Computed values

- O/Cu(111) at a coverage of 13.7 atoms/nm², recoil ejection of Cu from the surface, outward normal recoil of Cu (4 Cu-Cu, 2 Cu-O surface bonds, depth 0.93 Å below the top atom), cell area 0.66 nm², 0 K: r2SCAN molecular dynamics (remark: not checked against measurements) outward E_kin of Cu after escape (estimate for 7.974 eV recoil) 0.73 eV, outward E_kin of Cu after escape (estimate for 8.915 eV recoil) 2.60 eV